First-principles data

Formula  Space group  Functional  ρλ along the worst axis [×10⁻¹⁶ Ω m²]
orthorhombic LiPb2Br6  Pnnm  r²SCAN+rVV10  90.2